Relaxed structures from a DFT study of Mo on Si's site at the C core of the basal 90° Shockley partial in SiC (P63mc)

They can include metastable forms and reference structures, such as a clean host or a free molecule. Learned potentials proposed many of the starting structures, and made any amorphous part.

The defect in the dipole's cell (C448MoSi447, charge -1, net moment 1 μB), relaxed in r2SCAN:
896
Lattice="19.5304 -20.1947 -1.4829 17.7455 20.1947 1.5496 0 0 12.3107" pbc="T T T"
C 7.031 -2.946 -0.052
Si 5.341 -2.241 -0.075
C 19.099 -17.97 -0.024
Si 20.899 -17.347 -0.019
C 20.982 -15.452 0.001
C 15.688 -15.425 -0.01
Si 17.462 -14.802 -0.002
Si 22.777 -14.828 0.008
C 17.499 -12.909 0.017
C 22.815 -12.921 0.028
Si 15.737 -12.277 0.016
Si 21.043 -12.287 0.026
Si 26.389 -12.313 0.047
C 10.429 -10.416 0.023
C 15.738 -10.399 0.031
C 21.053 -10.391 0.041
Si 13.964 -9.78 0.031
Si 19.273 -9.761 0.04
C 8.649 -7.95 0.01
C 13.944 -7.905 0.046
Si 10.423 -7.353 0.037
C 31.811 -5.316 0.029
Si 6.947 -4.826 -0.016
Si 28.179 -4.575 0.036
C 33.732 -2.811 -0.001
C 28.169 -2.601 0.001
Si 31.965 -2.149 -0.019
C 26.399 -10.393 0.052
Si 24.62 -9.747 0.05
C 19.252 -7.865 0.056
C 24.616 -7.829 0.063
C 29.973 -7.822 0.051
Si 15.699 -7.261 0.053
Si 21.024 -7.231 0.063
Si 26.399 -7.176 0.065
C 10.42 -5.505 0.055
C 15.652 -5.382 0.073
C 20.972 -5.34 0.081
C 26.384 -5.255 0.079
Si 12.164 -4.838 0.066
Si 17.397 -4.729 0.08
Si 22.74 -4.693 0.09
C 12.136 -2.978 0.091
C 17.291 -2.839 0.099
C 22.625 -2.799 0.119
Si 10.377 -2.489 0.067
Si 15.494 -2.222 0.106
Si 20.797 -2.187 0.11
Si 26.226 -2.075 0.13
C 10.352 -0.681 0.079
C 15.294 -0.338 0.116
C 20.584 -0.304 0.128
Si 18.776 0.321 0.114
Si 13.455 0.261 0.17
Si 24.049 0.37 0.19
C 25.843 -0.22 0.297
C 29.62 -0.195 1.304
C 8.068 -0.468 1.417
C 2.908 -0.318 1.434
Si 4.738 0.287 1.409
Si 31.409 0.386 1.428
Si 18.243 -17.334 1.517
C 23.654 -15.471 1.545
C 18.327 -15.442 1.535
Si 14.833 -14.777 1.532
Si 20.11 -14.813 1.542
Si 7.771 -7.339 1.543
C 7.784 -5.483 1.531
C 4.432 -2.872 1.471
C 30.997 -2.758 1.533
Si 7.877 -2.314 1.502
Si 2.709 -2.212 1.469
Si 34.666 -2.185 1.532
Si 29.208 -2.05 1.501
C 34.873 -0.292 1.496
Si 36.677 0.332 1.512
C 4.93 2.182 1.456
C 31.584 2.275 1.501
Si 6.775 2.764 1.468
Si 33.358 2.881 1.517
Si 28.166 3.021 1.525
C 6.818 4.679 1.504
C 28.179 4.869 1.541
Si 8.625 5.292 1.548
Si 29.948 5.451 1.54
C 8.635 7.226 1.548
C 12.207 9.781 1.548
Si 10.43 10.44 1.541
Si 15.776 10.408 1.55
C 15.8 12.311 1.532
C 21.103 12.288 1.54
Si 17.585 12.932 1.532
Si 22.876 12.897 1.543
Si 12.242 12.975 1.528
C 17.643 14.825 1.513
C 22.917 14.775 1.525
Si 14.098 15.485 1.508
Si 19.435 15.453 1.512
C 19.549 17.349 1.486
Si 17.807 17.996 1.482
C 14.857 -12.895 1.551
C 20.151 -12.914 1.561
C 25.488 -12.942 1.58
Si 13.092 -12.272 1.551
Si 18.384 -12.284 1.559
Si 23.713 -12.295 1.572
C 13.088 -10.407 1.566
C 18.39 -10.396 1.575
C 23.725 -10.388 1.585
Si 11.313 -9.805 1.565
Si 16.615 -9.766 1.574
Si 21.943 -9.755 1.584
Si 27.291 -9.746 1.594
C 11.304 -7.946 1.575
C 16.591 -7.878 1.591
C 21.929 -7.851 1.599
C 27.296 -7.816 1.6
Si 13.057 -7.3 1.589
Si 18.354 -7.243 1.597
Si 23.708 -7.209 1.605
Si 29.08 -7.17 1.589
C 13.026 -5.433 1.613
C 18.3 -5.358 1.616
C 23.667 -5.31 1.623
C 29.092 -5.234 1.577
Si 9.543 -4.888 1.591
Si 14.759 -4.755 1.616
Si 20.056 -4.714 1.624
Si 30.924 -4.659 1.565
Si 25.447 -4.645 1.628
C 9.562 -3.036 1.626
C 14.666 -2.875 1.64
C 19.941 -2.822 1.646
Si 12.879 -2.249 1.65
Si 18.131 -2.202 1.642
C 10.458 2.201 1.583
C 15.939 2.199 1.629
C 21.251 2.229 1.637
C 26.431 2.39 1.636
Si 12.285 2.757 1.613
Si 17.699 2.834 1.626
Si 22.988 2.877 1.64
C 12.238 4.679 1.585
C 17.616 4.725 1.602
C 22.922 4.761 1.607
Si 14.018 5.33 1.59
Si 19.379 5.364 1.601
Si 24.664 5.432 1.595
C 13.994 7.242 1.571
C 19.34 7.258 1.581
C 24.644 7.301 1.578
C 29.954 7.319 1.559
Si 12.205 7.865 1.562
Si 17.559 7.879 1.575
Si 22.87 7.896 1.579
Si 28.18 7.922 1.562
C 17.551 9.771 1.557
C 22.857 9.768 1.565
Si 21.091 10.4 1.558
Si 26.398 10.383 1.568
C 25.354 -2.745 1.665
Si 23.49 -2.156 1.663
C 12.641 -0.41 1.695
C 17.932 -0.318 1.654
C 23.223 -0.279 1.714
Mo 10.254 0.132 1.702
Si 16.11 0.302 1.66
Si 21.422 0.338 1.672
Si 26.625 0.545 1.879
Si 28.831 0.549 2.807
Si 7.311 0.212 2.904
C 6.993 -2.987 3.023
Si 5.31 -2.254 3.016
C 5.491 -0.358 2.976
C 32.234 -0.263 2.981
Si 2.058 0.319 2.984
Si 34.032 0.349 3.029
C 7.634 2.116 3.025
C 2.233 2.211 3.001
C 29.008 2.395 3.043
Si 4.05 2.823 3.002
Si 30.766 2.943 3.047
Si 5.929 5.333 3.044
C 14.974 14.841 3.05
Si 16.777 15.465 3.048
C 16.89 17.363 3.026
C 19.098 -17.971 3.055
Si 20.897 -17.347 3.061
C 20.981 -15.451 3.079
C 15.688 -15.425 3.067
Si 17.462 -14.802 3.076
Si 22.775 -14.827 3.087
C 17.499 -12.909 3.094
C 22.814 -12.92 3.107
Si 15.737 -12.277 3.093
Si 21.042 -12.287 3.103
Si 26.387 -12.312 3.126
C 10.429 -10.416 3.1
C 15.737 -10.399 3.109
C 21.053 -10.391 3.119
C 26.398 -10.393 3.13
Si 13.964 -9.78 3.109
Si 19.273 -9.761 3.117
Si 24.619 -9.747 3.128
C 8.648 -7.95 3.087
C 13.944 -7.905 3.125
C 19.253 -7.865 3.133
C 24.616 -7.829 3.141
C 29.973 -7.823 3.128
Si 10.419 -7.348 3.11
Si 15.699 -7.26 3.132
Si 21.024 -7.231 3.14
Si 26.4 -7.177 3.143
C 10.407 -5.498 3.129
C 31.811 -5.316 3.107
Si 6.93 -4.847 3.058
Si 12.136 -4.808 3.148
Si 28.18 -4.575 3.113
C 33.733 -2.811 3.077
C 28.17 -2.601 3.079
Si 31.966 -2.15 3.059
C 34.202 2.239 3.055
Si 9.505 2.703 3.123
C 9.515 4.642 3.112
C 14.934 4.707 3.134
C 20.277 4.738 3.145
C 25.546 4.832 3.134
C 30.812 4.816 3.074
Si 11.317 5.294 3.116
Si 16.706 5.35 3.135
Si 22.031 5.382 3.142
Si 27.301 5.467 3.091
C 11.309 7.223 3.102
C 16.671 7.251 3.115
C 21.997 7.268 3.121
C 27.295 7.326 3.1
Si 9.53 7.866 3.09
Si 14.884 7.872 3.108
Si 20.22 7.884 3.116
Si 25.52 7.914 3.113
C 9.537 9.792 3.081
C 14.882 9.773 3.091
C 20.208 9.768 3.099
C 25.512 9.774 3.107
Si 13.105 10.417 3.084
Si 18.438 10.404 3.092
Si 23.739 10.391 3.101
C 13.126 12.33 3.07
C 18.458 12.3 3.074
C 23.742 12.264 3.086
Si 14.919 12.945 3.067
Si 20.235 12.921 3.075
C 20.288 14.809 3.056
Si 22.071 15.428 3.056
C 15.65 -5.38 3.153
C 20.972 -5.34 3.159
C 26.385 -5.255 3.156
Si 17.394 -4.727 3.158
Si 22.74 -4.693 3.168
C 12.072 -2.926 3.186
C 17.283 -2.837 3.179
C 22.625 -2.799 3.197
Si 10.299 -2.392 3.232
Si 15.482 -2.215 3.179
Si 20.797 -2.187 3.188
Si 26.227 -2.075 3.207
C 15.262 -0.333 3.208
C 20.584 -0.304 3.206
Si 13.391 0.263 3.204
Si 18.775 0.321 3.191
C 13.232 2.166 3.165
C 18.608 2.215 3.168
C 23.869 2.26 3.185
Si 15.007 2.809 3.159
Si 20.357 2.851 3.17
Si 25.57 2.971 3.172
Si 24.05 0.37 3.267
C 25.844 -0.22 3.375
C 9.703 -0.619 3.626
C 8.196 -0.586 4.295
C 29.62 -0.194 4.381
C 2.88 -0.319 4.535
Si 4.69 0.294 4.514
Si 31.409 0.386 4.506
C 4.912 2.188 4.547
C 17.992 19.891 4.536
Si 18.242 -17.334 4.595
C 23.651 -15.466 4.627
C 18.326 -15.442 4.612
Si 14.833 -14.777 4.609
Si 20.109 -14.812 4.62
C 14.857 -12.895 4.629
C 20.151 -12.913 4.638
Si 13.091 -12.272 4.629
Si 18.383 -12.284 4.637
C 13.088 -10.407 4.643
Si 11.313 -9.804 4.64
C 11.302 -7.943 4.648
Si 7.764 -7.351 4.621
C 7.772 -5.501 4.61
Si 30.924 -4.659 4.642
C 4.418 -2.883 4.56
C 30.997 -2.758 4.61
Si 7.849 -2.411 4.564
Si 2.697 -2.215 4.556
Si 34.666 -2.186 4.611
Si 29.208 -2.05 4.578
C 34.872 -0.292 4.575
Si 36.675 0.332 4.593
C 31.584 2.274 4.579
Si 6.755 2.779 4.556
Si 33.359 2.881 4.595
Si 28.166 3.021 4.603
C 6.81 4.688 4.59
C 28.179 4.869 4.618
Si 8.62 5.293 4.636
Si 29.948 5.451 4.618
C 8.633 7.227 4.63
C 13.991 7.239 4.649
C 29.954 7.319 4.637
Si 12.203 7.863 4.639
Si 28.18 7.922 4.64
C 12.206 9.78 4.625
C 17.551 9.771 4.634
C 22.857 9.767 4.641
Si 10.43 10.44 4.619
Si 15.776 10.407 4.627
Si 21.089 10.398 4.635
Si 26.398 10.383 4.644
C 15.799 12.31 4.609
C 21.098 12.283 4.617
Si 17.584 12.932 4.609
Si 22.871 12.889 4.621
Si 12.242 12.975 4.606
C 17.642 14.824 4.591
C 22.903 14.762 4.603
Si 14.098 15.485 4.585
Si 19.433 15.452 4.59
C 19.547 17.349 4.565
Si 17.805 17.995 4.561
C 25.486 -12.939 4.66
Si 23.711 -12.293 4.651
C 18.389 -10.395 4.652
C 23.725 -10.387 4.663
Si 16.615 -9.766 4.652
Si 21.943 -9.754 4.661
Si 27.292 -9.745 4.672
C 16.592 -7.878 4.668
C 21.93 -7.851 4.676
C 27.296 -7.816 4.678
Si 13.054 -7.295 4.662
Si 18.354 -7.243 4.674
Si 23.708 -7.209 4.682
Si 29.08 -7.169 4.666
C 13.019 -5.423 4.683
C 18.3 -5.357 4.693
C 23.668 -5.31 4.701
C 29.092 -5.234 4.654
Si 9.535 -4.922 4.678
Si 14.752 -4.75 4.691
Si 20.057 -4.714 4.701
Si 25.447 -4.645 4.706
C 9.532 -3.103 4.741
C 14.649 -2.859 4.716
C 19.94 -2.821 4.723
C 25.355 -2.745 4.743
Si 12.858 -2.256 4.729
Si 18.13 -2.2 4.717
Si 23.491 -2.156 4.74
C 17.93 -0.316 4.73
Si 16.108 0.307 4.728
Si 21.425 0.339 4.748
C 10.495 2.092 4.698
C 15.938 2.202 4.703
C 21.253 2.23 4.713
C 26.431 2.39 4.714
Si 12.294 2.763 4.691
Si 17.699 2.835 4.701
Si 22.988 2.877 4.717
C 12.233 4.672 4.665
C 17.616 4.726 4.678
C 22.923 4.761 4.684
Si 14.017 5.328 4.666
Si 19.379 5.365 4.678
Si 24.664 5.432 4.672
C 19.34 7.258 4.658
C 24.644 7.301 4.655
Si 17.558 7.879 4.651
Si 22.87 7.896 4.656
C 12.551 -0.378 4.792
C 23.225 -0.278 4.791
Si 10.667 0.185 4.928
Si 26.625 0.545 4.957
Si 7.456 0.193 5.886
Si 28.831 0.549 5.884
C 5.583 -0.362 6.007
C 19.095 -17.969 6.135
Si 20.894 -17.344 6.141
C 15.688 -15.425 6.145
Si 6.928 -4.86 6.141
C 6.989 -2.997 6.112
Si 5.317 -2.257 6.087
Si 31.965 -2.15 6.136
C 32.233 -0.263 6.059
Si 2.047 0.321 6.074
Si 34.031 0.349 6.108
C 7.67 2.103 6.074
C 2.228 2.214 6.085
C 34.202 2.239 6.133
C 29.008 2.395 6.12
Si 4.044 2.829 6.086
Si 30.766 2.943 6.125
Si 5.926 5.338 6.127
C 13.126 12.33 6.147
Si 14.919 12.945 6.145
C 14.974 14.841 6.128
C 20.283 14.805 6.135
Si 22.064 15.419 6.136
Si 16.777 15.465 6.127
C 16.89 17.363 6.105
C 20.979 -15.449 6.158
Si 17.462 -14.802 6.153
Si 22.773 -14.825 6.166
C 17.499 -12.909 6.172
C 22.813 -12.919 6.185
Si 15.737 -12.277 6.171
Si 21.041 -12.286 6.181
Si 26.388 -12.312 6.204
C 10.429 -10.417 6.177
C 15.737 -10.399 6.186
C 21.052 -10.391 6.196
C 26.399 -10.393 6.208
Si 13.964 -9.779 6.185
Si 19.273 -9.76 6.195
Si 24.62 -9.747 6.206
C 8.648 -7.954 6.165
C 13.943 -7.902 6.198
C 19.253 -7.865 6.21
C 24.617 -7.829 6.219
C 29.973 -7.822 6.206
Si 10.422 -7.359 6.19
Si 15.698 -7.259 6.207
Si 21.024 -7.231 6.217
Si 26.4 -7.176 6.22
C 10.414 -5.515 6.211
C 15.648 -5.377 6.226
C 20.973 -5.34 6.236
C 26.385 -5.255 6.234
C 31.811 -5.316 6.184
Si 12.138 -4.816 6.226
Si 17.395 -4.727 6.233
Si 22.74 -4.693 6.245
Si 28.18 -4.574 6.191
C 33.732 -2.811 6.155
C 28.17 -2.601 6.156
C 13.244 2.171 6.243
C 18.611 2.216 6.243
Si 9.536 2.688 6.203
Si 15.019 2.815 6.236
Si 20.359 2.852 6.246
C 9.523 4.629 6.187
C 14.936 4.71 6.211
C 20.278 4.738 6.222
C 25.546 4.832 6.212
C 30.812 4.816 6.152
Si 11.318 5.295 6.196
Si 16.709 5.352 6.212
Si 22.032 5.382 6.219
Si 27.301 5.467 6.168
C 11.309 7.222 6.18
C 16.672 7.252 6.193
C 21.997 7.268 6.198
C 27.295 7.326 6.177
Si 9.53 7.868 6.168
Si 14.884 7.872 6.185
Si 20.22 7.884 6.194
Si 25.52 7.914 6.19
C 9.537 9.793 6.159
C 14.882 9.773 6.168
C 20.207 9.767 6.177
C 25.511 9.773 6.184
Si 13.105 10.417 6.161
Si 18.438 10.403 6.17
Si 23.737 10.386 6.179
C 18.456 12.299 6.151
C 23.737 12.256 6.164
Si 20.232 12.918 6.153
C 12.078 -2.932 6.264
C 17.283 -2.836 6.253
C 22.627 -2.799 6.274
Si 10.307 -2.405 6.293
Si 15.483 -2.218 6.253
Si 20.799 -2.187 6.263
Si 26.227 -2.075 6.285
C 15.258 -0.333 6.273
C 20.588 -0.303 6.281
Si 13.42 0.276 6.299
Si 18.782 0.323 6.262
Si 24.05 0.37 6.345
C 23.868 2.26 6.263
Si 25.57 2.971 6.25
C 25.844 -0.22 6.453
C 9.879 -0.575 6.6
C 8.294 -0.559 7.311
C 29.619 -0.194 7.459
C 4.427 -2.877 7.636
Si 7.887 -2.394 7.621
Si 2.706 -2.213 7.632
C 2.918 -0.318 7.6
Si 4.752 0.291 7.568
Si 31.408 0.386 7.584
C 4.931 2.185 7.615
Si 6.777 2.765 7.62
C 19.543 17.347 7.649
Si 17.802 17.995 7.643
C 17.986 19.891 7.622
Si 18.24 -17.332 7.674
C 23.653 -15.469 7.701
C 18.325 -15.441 7.691
Si 14.833 -14.778 7.687
Si 20.108 -14.811 7.698
C 14.857 -12.896 7.706
C 20.15 -12.912 7.716
C 25.487 -12.942 7.735
Si 13.092 -12.273 7.706
Si 18.383 -12.283 7.714
Si 23.712 -12.294 7.728
C 13.09 -10.41 7.72
C 18.389 -10.395 7.73
C 23.725 -10.388 7.741
Si 11.315 -9.81 7.718
Si 16.614 -9.766 7.728
Si 21.943 -9.754 7.739
Si 27.292 -9.744 7.749
C 11.306 -7.952 7.727
C 16.591 -7.878 7.743
Si 7.768 -7.351 7.7
Si 13.057 -7.3 7.739
Si 29.08 -7.169 7.744
C 7.779 -5.499 7.689
C 29.092 -5.234 7.732
Si 30.924 -4.659 7.72
C 30.997 -2.758 7.688
Si 34.665 -2.185 7.69
Si 29.208 -2.05 7.656
C 34.87 -0.292 7.655
Si 36.672 0.333 7.674
C 31.584 2.274 7.657
Si 33.358 2.881 7.673
Si 28.166 3.021 7.681
C 6.817 4.679 7.661
C 12.239 4.676 7.743
C 28.179 4.868 7.696
Si 8.626 5.289 7.71
Si 14.022 5.332 7.745
Si 24.664 5.432 7.75
Si 29.948 5.45 7.695
C 8.635 7.224 7.705
C 13.993 7.242 7.727
C 19.341 7.259 7.736
C 24.644 7.301 7.732
C 29.954 7.318 7.714
Si 12.204 7.865 7.717
Si 17.559 7.88 7.729
Si 22.869 7.895 7.734
Si 28.18 7.921 7.717
C 12.207 9.781 7.702
C 17.551 9.771 7.711
C 22.856 9.765 7.72
Si 10.43 10.441 7.696
Si 15.776 10.408 7.704
Si 21.088 10.396 7.713
Si 26.397 10.38 7.723
C 15.799 12.31 7.687
C 21.097 12.281 7.696
Si 17.583 12.931 7.687
Si 22.869 12.885 7.699
Si 12.242 12.976 7.683
C 17.64 14.823 7.67
C 22.901 14.757 7.682
Si 14.098 15.485 7.663
Si 19.431 15.451 7.67
C 21.93 -7.851 7.754
C 27.296 -7.816 7.756
Si 18.354 -7.243 7.751
Si 23.708 -7.209 7.76
C 13.024 -5.428 7.758
C 18.301 -5.357 7.768
C 23.668 -5.31 7.778
Si 9.544 -4.921 7.75
Si 14.757 -4.753 7.768
Si 20.058 -4.714 7.777
Si 25.447 -4.645 7.783
C 9.558 -3.094 7.808
C 14.661 -2.862 7.792
C 19.943 -2.822 7.798
C 25.354 -2.745 7.82
Si 12.874 -2.26 7.806
Si 18.135 -2.202 7.79
Si 23.49 -2.156 7.818
C 17.941 -0.316 7.797
Si 16.13 0.309 7.795
Si 21.425 0.338 7.825
C 10.515 2.089 7.779
C 15.947 2.204 7.777
C 21.252 2.23 7.791
C 26.43 2.39 7.791
Si 12.31 2.77 7.774
Si 17.706 2.838 7.777
Si 22.988 2.877 7.795
C 17.619 4.728 7.755
C 22.923 4.761 7.762
Si 19.381 5.366 7.756
C 12.597 -0.374 7.874
C 23.225 -0.278 7.869
Si 10.716 0.187 8.008
Si 26.624 0.545 8.035
Si 7.517 0.205 8.972
Si 28.831 0.549 8.962
C 5.628 -0.358 9.076
C 32.232 -0.263 9.137
Si 2.067 0.321 9.142
C 7.693 2.108 9.148
C 19.098 -17.969 9.21
Si 20.898 -17.345 9.215
C 20.981 -15.45 9.234
C 15.688 -15.425 9.223
Si 17.462 -14.802 9.232
Si 22.776 -14.827 9.242
C 17.499 -12.909 9.25
Si 15.737 -12.277 9.248
C 8.649 -7.954 9.244
Si 6.939 -4.846 9.215
C 7.017 -2.972 9.179
C 33.731 -2.811 9.233
C 28.169 -2.601 9.234
Si 5.337 -2.25 9.16
Si 31.965 -2.15 9.215
Si 34.029 0.349 9.186
C 2.235 2.214 9.157
C 34.201 2.239 9.211
C 29.007 2.395 9.198
Si 4.053 2.826 9.157
Si 30.766 2.943 9.203
C 30.812 4.816 9.229
Si 5.929 5.332 9.2
Si 27.301 5.467 9.246
Si 9.531 7.871 9.243
C 9.538 9.795 9.235
C 14.883 9.775 9.246
Si 13.105 10.418 9.239
Si 18.438 10.404 9.248
C 13.126 12.331 9.225
C 18.456 12.299 9.23
C 23.739 12.257 9.242
Si 14.919 12.945 9.223
Si 20.233 12.919 9.231
C 14.973 14.841 9.206
C 20.286 14.806 9.213
Si 22.068 15.422 9.214
Si 16.776 15.465 9.205
C 16.888 17.362 9.185
C 22.814 -12.92 9.262
Si 21.042 -12.287 9.259
Si 26.387 -12.31 9.279
C 10.43 -10.417 9.256
C 15.738 -10.399 9.264
C 21.053 -10.391 9.274
C 26.398 -10.391 9.285
Si 13.965 -9.782 9.262
Si 19.273 -9.761 9.273
Si 24.619 -9.746 9.283
C 13.946 -7.907 9.275
C 19.253 -7.865 9.288
C 24.616 -7.829 9.296
C 29.973 -7.822 9.284
Si 10.425 -7.364 9.265
Si 15.7 -7.261 9.284
Si 21.024 -7.231 9.295
Si 26.399 -7.176 9.298
C 10.421 -5.523 9.28
C 15.653 -5.38 9.301
C 20.972 -5.34 9.313
C 26.384 -5.255 9.312
C 31.811 -5.316 9.262
Si 12.147 -4.825 9.302
Si 17.399 -4.729 9.31
Si 22.74 -4.693 9.323
Si 28.179 -4.575 9.269
C 12.099 -2.942 9.336
C 17.295 -2.839 9.327
Si 15.503 -2.22 9.328
Si 20.799 -2.187 9.341
C 15.31 -0.335 9.335
Si 18.78 0.322 9.341
C 13.265 2.177 9.317
C 18.61 2.215 9.322
C 23.868 2.26 9.341
Si 9.558 2.699 9.277
Si 15.032 2.822 9.314
Si 20.359 2.851 9.325
Si 25.57 2.971 9.328
C 9.53 4.636 9.26
C 14.943 4.715 9.289
C 20.278 4.738 9.3
C 25.546 4.832 9.29
Si 11.324 5.301 9.274
Si 16.714 5.355 9.29
Si 22.031 5.382 9.297
C 11.311 7.226 9.257
C 16.674 7.254 9.271
C 21.997 7.268 9.276
C 27.296 7.326 9.255
Si 14.886 7.874 9.263
Si 20.22 7.884 9.273
Si 25.52 7.913 9.268
C 20.208 9.767 9.255
C 25.511 9.772 9.263
Si 23.738 10.386 9.257
C 22.626 -2.799 9.351
Si 10.335 -2.411 9.36
Si 26.227 -2.075 9.363
C 20.586 -0.304 9.358
Si 13.504 0.281 9.357
Si 24.049 0.37 9.423
C 25.843 -0.22 9.531
C 9.944 -0.57 9.634
C 8.358 -0.547 10.414
C 29.618 -0.194 10.537
Si 4.767 0.292 10.639
Si 18.242 -17.333 10.75
C 4.438 -2.872 10.707
Si 7.915 -2.377 10.701
Si 2.714 -2.211 10.705
Si 29.207 -2.05 10.734
C 2.927 -0.316 10.67
C 34.873 -0.291 10.73
Si 36.676 0.333 10.747
Si 31.408 0.386 10.662
C 4.937 2.186 10.686
C 31.584 2.275 10.735
Si 6.782 2.762 10.695
C 6.82 4.679 10.734
C 17.642 14.824 10.748
Si 14.097 15.485 10.741
Si 19.434 15.453 10.747
C 19.548 17.349 10.724
Si 17.806 17.996 10.719
C 17.998 19.892 10.693
C 23.656 -15.471 10.777
C 18.327 -15.441 10.768
Si 14.832 -14.777 10.765
Si 20.11 -14.813 10.775
C 14.857 -12.895 10.784
C 20.151 -12.913 10.794
C 25.488 -12.943 10.812
Si 13.092 -12.272 10.784
Si 18.384 -12.284 10.792
Si 23.713 -12.295 10.805
C 13.089 -10.408 10.798
C 18.39 -10.395 10.808
C 23.725 -10.388 10.818
Si 11.314 -9.807 10.798
Si 16.615 -9.766 10.806
Si 21.943 -9.755 10.817
Si 27.291 -9.745 10.827
C 11.305 -7.948 10.808
C 16.591 -7.879 10.822
C 21.929 -7.851 10.832
C 27.296 -7.816 10.834
Si 7.766 -7.349 10.778
Si 13.06 -7.305 10.816
Si 18.354 -7.244 10.829
Si 23.707 -7.209 10.838
Si 29.08 -7.169 10.822
C 7.778 -5.496 10.766
C 13.033 -5.439 10.832
C 18.301 -5.358 10.847
C 29.092 -5.234 10.81
Si 9.546 -4.939 10.815
Si 14.765 -4.758 10.845
Si 30.923 -4.659 10.798
C 9.565 -3.126 10.849
C 30.996 -2.758 10.766
Si 34.666 -2.185 10.766
C 10.543 2.104 10.839
Si 33.358 2.882 10.751
Si 28.166 3.021 10.758
C 12.248 4.686 10.818
C 17.618 4.727 10.834
C 22.922 4.761 10.84
C 28.179 4.869 10.774
Si 8.625 5.303 10.779
Si 14.028 5.337 10.823
Si 19.38 5.365 10.834
Si 24.664 5.432 10.828
Si 29.948 5.45 10.773
C 8.634 7.233 10.778
C 13.996 7.245 10.804
C 19.341 7.259 10.814
C 24.644 7.301 10.811
C 29.955 7.319 10.792
Si 12.206 7.868 10.795
Si 17.56 7.88 10.808
Si 22.869 7.895 10.812
Si 28.18 7.921 10.795
C 12.207 9.782 10.78
C 17.551 9.772 10.79
C 22.857 9.766 10.798
Si 10.43 10.441 10.774
Si 15.777 10.408 10.783
Si 21.089 10.398 10.791
Si 26.398 10.38 10.801
C 15.799 12.311 10.765
C 21.1 12.284 10.773
Si 17.584 12.932 10.765
Si 22.873 12.89 10.776
Si 12.242 12.976 10.761
C 22.91 14.766 10.758
C 23.667 -5.31 10.857
Si 20.058 -4.715 10.856
Si 25.446 -4.645 10.861
C 14.683 -2.869 10.864
C 19.943 -2.822 10.877
C 25.354 -2.745 10.898
Si 12.907 -2.269 10.873
Si 18.135 -2.203 10.872
Si 23.489 -2.156 10.896
C 12.718 -0.376 10.893
C 17.941 -0.318 10.881
C 23.223 -0.279 10.947
Si 10.921 0.218 10.945
Si 16.128 0.305 10.885
Si 21.422 0.338 10.905
C 15.944 2.201 10.86
C 21.251 2.229 10.87
C 26.43 2.39 10.869
Si 12.327 2.786 10.851
Si 17.703 2.836 10.858
Si 22.987 2.877 10.873
Si 26.624 0.545 11.113
Si 28.831 0.549 12.04
Si 7.535 0.211 12.132
C 5.616 -0.354 12.153
C 32.233 -0.263 12.214
Si 2.065 0.321 12.212
C 7.688 2.121 12.226
C 2.236 2.213 12.232
Si 4.055 2.823 12.232
Si 34.031 0.349 12.262
C 34.202 2.239 12.288
C 29.007 2.395 12.276
Si 9.539 2.726 12.331
Si 30.766 2.943 12.28
C 9.524 4.658 12.319
C 30.812 4.816 12.307
Si 5.932 5.331 12.275
Si 11.323 5.304 12.35
Si 27.301 5.467 12.324
C 11.312 7.229 12.334
C 16.673 7.253 12.349
C 27.295 7.326 12.333
Si 9.531 7.869 12.321
Si 14.886 7.874 12.342
Si 25.52 7.914 12.346
C 9.537 9.794 12.313
C 14.883 9.775 12.324
C 20.208 9.769 12.333
C 25.511 9.773 12.341
Si 13.105 10.418 12.317
Si 18.439 10.405 12.326
Si 23.738 10.388 12.335
C 13.126 12.331 12.303
C 18.458 12.3 12.307
C 23.739 12.259 12.319
Si 14.92 12.945 12.301
Si 20.236 12.921 12.308
C 14.974 14.841 12.283
C 20.29 14.809 12.29
Si 22.074 15.429 12.29
Si 16.777 15.466 12.282
C 16.889 17.363 12.26
C 13.248 2.167 12.402
C 18.608 2.214 12.402
C 23.868 2.26 12.418
Si 15.017 2.812 12.397
Si 20.357 2.851 12.404
Si 25.57 2.971 12.406
C 14.939 4.71 12.368
C 20.277 4.738 12.378
C 25.546 4.832 12.368
Si 16.71 5.352 12.369
Si 22.031 5.382 12.375
C 21.997 7.268 12.354
Si 20.22 7.884 12.351
C 17.997 19.892 13.767
